{"formula": "clean Ru(0001)", "case": "reaction MoF6 → MoF5* + F*, 1.01 nm² surface unit cell", "xc": "r2SCAN+rVV10", "Bader charge of the reacting Ru atom at the transition state [e]": 0.07, "Bader charge of the reacting Mo atom at the transition state [e]": 2.32, "Bader charge of the reacting F atom at the transition state [e]": -0.66}